rhombohedral CsRbHCl in No. 160; HSE; computed minimum direct energy gap 4.528 eV